Computed values

compound & space group & method & elastic Debye temperature [K] \\
\hline
CdSnSeO6 & P312 & LDA+U & 426.2 \\